Calculated properties

r2SCAN+SOC predicts that the (110) surface plane of PdIrLa₂ in Fm3̄m, #225 (t_film = 7.6 Å) has a work function of 2.97 eV.

DFT (PBEsol) gives a (112̄0)-cut slab of Mn₃N (≈8 Å thick, Mn → Ni substitution at the outermost Mn sites) (remark: doubtful) a net moment of 0.01 μB per atom.

PBEsol+SOC gives γ-AlTi in P4/mmm, #123 a density of states within about 0.4 eV of the Fermi level of 0.908 states/eV per atom.

r2SCAN meta-GGA gives aluminum at the tin position (9-fold site) in Sn₄La₁₀O₃ in I4/mmm, #139 (sublattice concentration 1/8) a density of states within about 0.4 eV of the Fermi level of 0.840 states/eV per atom.

DFT (PBEsol) predicts that zinc at the gold position in L12 Cu₃Au in Pm3̄m, #221 (sublattice concentration 1/8) has a substitution energy of 0.03 eV.

r2SCAN meta-GGA gives a neutral Sb vacancy (next to 1 Al and 3 Ga) in Ga3AlP2Sb2 in Pm (32-atom cell, from the pure elements) a defect formation energy of 2.77 eV.

SevenNet-l3i5 (machine-learned potential) predicts that Sn₂Ru in I4/mcm, #140 has an elastic constant C44 of 16.08 GPa, a Poisson's ratio (Hill average) of 0.391, a longitudinal speed of sound in a polycrystal of 3.803 km/s, a transverse speed of sound in a polycrystal of 1.609 km/s and an elastic Debye temperature of 199.3 K.

r2SCAN+rVV10 predicts that the (001) surface plane of Pb₂SeO₄F₂ in C2/c, #15 (t_film = 8.3 Å) has a computed smallest direct gap of 4.322 eV.

TASK gives gallium at the aluminum position in AlCdAsSe in R3m, #160 (sublattice concentration 1/7) a computed widest gap near the Fermi level of 2.405 eV and a computed gap between filled and empty levels of 2.405 eV.

HSE06 hybrid DFT predicts that a (001) film of BaCaSn (about 10 Å thick, with Pd for the outermost Ba) has a computed band gap of 0.00 eV.

r2SCAN meta-GGA gives the (010) surface of K2CdSbH in P21/m (9.6 Å film) a surface energy of 0.34 J/m².

HSEsol predicts that Ti6InBi in Pm-3 has a density of states within about 0.4 eV of the Fermi level of 1.171 states/eV per atom.

r2SCAN meta-GGA predicts that zinc at the silver position in GaCo₂AgF₈ in Cmmm, #65 (sublattice concentration 1/4) (remark: not the ground state) has a lattice constant a of 6.693 Å, a lattice constant b of 6.771 Å, a lattice constant c of 6.516 Å, a mean distance from the doped site to its 6 nearest neighbours of 2.054 Å and a change in volume per atom of -1.559 %.

PET-OMat-S (machine-learned potential) predicts that PdCoCaGe₂ in I4̄m2, #119 has a lowest optical phonon at the zone centre (negative if imaginary) of 102.6 cm⁻¹.

MACE-MPA-0 (machine-learned potential) predicts that Hf2WAlGa2 in C2/m has an energy of formation of -0.36 eV per atom.

DFT (PBEsol) gives Ca₂GeO₄ in Fddd, #70 a mean electron mass of 0.42 electron masses.

r2SCAN meta-GGA predicts that ruthenium at the iron position in Ni₅FeP in P4/mmm, #123 (sublattice concentration 1/4) has a lattice constant a of 3.575 Å, a lattice constant c of 6.196 Å, a mean distance from the doped site to its 12 nearest neighbours of 2.533 Å and a change in volume per atom of 0.965 %.

r2SCAN meta-GGA gives the (110) surface plane of BaKSb in F4̄3m, #216 (t_film = 17.3 Å) a computed smallest direct gap of 1.313 eV.

r2SCAN meta-GGA predicts that GeSi₆C in R3m, #160 has a lattice constant a of 3.712 Å and a lattice constant c of 36.50 Å.

OFR2 predicts that the (101) surface plane of ZnTi₅Sb₂ in I4/mcm, #140 (t_film = 11.4 Å) has a work function of 3.73 eV.

TM predicts that MoWSSe₃ in P2₁/m, #11 (remark: doubtful) has a mean electron mass of 0.80 electron masses.

r2SCAN meta-GGA gives the (010) surface of Cs2BaCd2Te4 in C2/m (7.1 Å film) an ionization potential of 3.38 eV.

MACE-MPA-0 (machine-learned potential) predicts that CaCu3Ge4O12 in Im-3 has a bulk modulus of 186 GPa.

optB88-vdW predicts that TaHf₂Te₆ in C2/m, #12 has a density of states within about 0.4 eV of the Fermi level of 0.463 states/eV per atom.